Calculations on a (111) film of K2TcCl6 (about 11 Å thick) with HSE06 yield a work function of 5.88 eV.
Calculations on a (11-20)-oriented Pt2NiSi4 surface (R-3m) (9.4 Å film) with r2SCAN+rVV10 yield a work function of 5.02 eV.
Calculations on a (10-10)-oriented Mg3La3Au2In surface (P-62m) (19.6 Å film) with r2SCAN+SOC yield a work function of 2.79 eV.
With HSE06, we obtain for a (10-11)-oriented In surface (P63/m) (8.2 Å film) a work function of 3.98 eV. Measurements on In (phase not stated) find a work function of 4.12 eV (polycrystal or average over low-index faces).